Within HSE06, the complex formed by substitutional W on the Hf site and substitutional Mg on the Hf site in HfZrO$_{4}$ [Pc] (ordered alloy, lowest-energy configuration for each charge state) (remark: the supercell may bias an open shell's anisotropy; not checked against measurements) is found to have a change in formation energy at a hydrostatic volume change of -1.5% (charge -1, Fermi level at the valence band top) of -66 meV, a change in formation energy at a hydrostatic volume change of +1.5% (charge -1, Fermi level at the valence band top) of 55 meV, a change in formation energy at -2% biaxial strain in the (001) plane (charge -1, Fermi level at the valence band top) of -195 meV, a change in formation energy at -1% strain under uniaxial stress along [100] (charge -1, Fermi level at the valence band top) of -39 meV and a change in formation energy at +1% strain under uniaxial stress along [100] (charge -1, Fermi level at the valence band top) of 25 meV. Within HSE06, the complex formed by substitutional Y on the Zr site and substitutional C on the O site in m-ZrO$_{2}$ (lowest-energy configuration for each charge state) (remark: the supercell may bias an open shell's anisotropy; not checked against measurements) is found to have a change in formation energy at a hydrostatic volume change of -1.5% (charge 0) of 177 meV, a change in formation energy at a hydrostatic volume change of +1.5% (charge 0) of -163 meV, a change in formation energy at -2% biaxial strain in the (001) plane (charge 0) of 461 meV, a change in formation energy at +2% biaxial strain in the (001) plane (charge 0) of -474 meV, a change in formation energy at -1% strain under uniaxial stress along [100] (charge 0) of 104 meV and a change in formation energy at +1% strain under uniaxial stress along [100] (charge 0) of -109 meV. Within HSE06, Ge on Ga's site next to Mn on Ga's site in wurtzite GaN [P63mc] (in its lowest form at each charge) (remark: not checked against measurements) is found to have a change in formation energy at a hydrostatic volume change of -1.5% (charge 0) of 53 meV, a change in formation energy at a hydrostatic volume change of +1.5% (charge 0) of -53 meV, a change in formation energy at -2% biaxial strain in the (001) plane (charge 0) of 110 meV, a change in formation energy at +2% biaxial strain in the (001) plane (charge 0) of -135 meV, a change in formation energy at -1% strain under uniaxial stress along [100] in the most favourable orientation (charge 0) of 16 meV and a change in formation energy at +1% strain under uniaxial stress along [100] in the most favourable orientation (charge 0) of -30 meV. The complex formed by substitutional W on the Hf site and substitutional Ba on the Hf site in monoclinic HfO$_{2}$ (lowest-energy configuration for each charge state) was studied in HSE06 (remark: not checked against measurements), where its change in formation energy at a hydrostatic volume change of -1.5% (charge 0) equals 308 meV, its change in formation energy at a hydrostatic volume change of +1.5% (charge 0) equals -337 meV, its change in formation energy at -2% biaxial strain in the (001) plane (charge 0) equals 403 meV, its change in formation energy at +2% biaxial strain in the (001) plane (charge 0) equals -579 meV, its change in formation energy at -1% strain under uniaxial stress along [100] (charge 0) equals 112 meV and its change in formation energy at +1% strain under uniaxial stress along [100] (charge 0) equals -129 meV. Within HSE06, the complex formed by substitutional Y on the Hf site and substitutional P on the Si site in HfSiO$_{4}$ [I4$_{1}$/amd] (lowest-energy configuration for each charge state) (remark: not checked against measurements) is found to have a change in formation energy at a hydrostatic volume change of -1.5% (charge 0) of 145 meV, a change in formation energy at a hydrostatic volume change of +1.5% (charge 0) of -146 meV, a change in formation energy at -2% biaxial strain in the (001) plane (charge 0) of 361 meV, a change in formation energy at +2% biaxial strain in the (001) plane (charge 0) of -362 meV, a change in formation energy at -1% strain under uniaxial stress along [100] in the most favourable orientation (charge 0) of 85 meV and a change in formation energy at +1% strain under uniaxial stress along [100] in the most favourable orientation (charge 0) of -87 meV. The complex formed by substitutional Zr on the Al site and substitutional Mg on the Al site in corundum (Al$_{2}$O$_{3}$) (lowest-energy configuration for each charge state) was studied in HSE06 (remark: the supercell may bias an open shell's anisotropy; not checked against measurements), where its change in formation energy at a hydrostatic volume change of -1.5% (charge -1, Fermi level at the valence band top) equals 409 meV, its change in formation energy at a hydrostatic volume change of +1.5% (charge -1, Fermi level at the valence band top) equals -401 meV, its change in formation energy at -2% biaxial strain in the (001) plane (charge -1, Fermi level at the valence band top) equals 855 meV, its change in formation energy at +2% biaxial strain in the (001) plane (charge -1, Fermi level at the valence band top) equals -1066 meV, its change in formation energy at -1% strain under uniaxial stress along [100] in the most favourable orientation (charge -1, Fermi level at the valence band top) equals 133 meV and its change in formation energy at +1% strain under uniaxial stress along [100] in the most favourable orientation (charge -1, Fermi level at the valence band top) equals -209 meV. Within HSE06, the complex formed by interstitial C and substitutional Ti on the Si site in 4H-SiC (lowest-energy configuration for each charge state) (remark: not checked against measurements) is found to have a change in formation energy at a hydrostatic volume change of -1.5% (charge -1, Fermi level at the valence band top) of 375 meV, a change in formation energy at a hydrostatic volume change of +1.5% (charge -1, Fermi level at the valence band top) of -366 meV, a change in formation energy at -2% biaxial strain in the (001) plane (charge -1, Fermi level at the valence band top) of 1131 meV, a change in formation energy at +2% biaxial strain in the (001) plane (charge -1, Fermi level at the valence band top) of -1280 meV, a change in formation energy at -1% strain under uniaxial stress along [100] in the most favourable orientation (charge -1, Fermi level at the valence band top) of 38 meV and a change in formation energy at +1% strain under uniaxial stress along [100] in the most favourable orientation (charge -1, Fermi level at the valence band top) of -342 meV. Within PBEsol, substitutional Y on the Cu site in theta-CuAl$_{2}$ (remark: not checked against measurements) is found to have a change in formation energy at a hydrostatic volume change of -1.5% of 273 meV, a change in formation energy at a hydrostatic volume change of +1.5% of -266 meV, a change in formation energy at +2% biaxial strain in the (001) plane of -232 meV, a change in formation energy at -1% strain under uniaxial stress along [100] in the most favourable orientation of 26 meV and a change in formation energy at +1% strain under uniaxial stress along [100] in the most favourable orientation of -49 meV. The complex formed by interstitial O and substitutional Zr on the In site in c-In$_{2}$O$_{3}$ (lowest-energy configuration for each charge state) was studied in HSE06 (remark: the pair may not be bound; the supercell may bias an open shell's anisotropy; not checked against measurements), where its change in formation energy at a hydrostatic volume change of -1.5% (charge +2, Fermi level at the valence band top) equals 166 meV, its change in formation energy at a hydrostatic volume change of +1.5% (charge +2, Fermi level at the valence band top) equals -162 meV, its change in formation energy at -2% biaxial strain in the (001) plane in the most favourable orientation (charge +2, Fermi level at the valence band top) equals 225 meV, its change in formation energy at +2% biaxial strain in the (001) plane in the most favourable orientation (charge +2, Fermi level at the valence band top) equals -204 meV, its change in formation energy at -1% strain under uniaxial stress along [110] in the most favourable orientation (charge +2, Fermi level at the valence band top) equals 25 meV and its change in formation energy at +1% strain under uniaxial stress along [110] in the most favourable orientation (charge +2, Fermi level at the valence band top) equals -63 meV.